Calculated properties

Calculations on SnZrI6 in R-3 with r²SCAN yield an E_f of -1.02 eV per atom.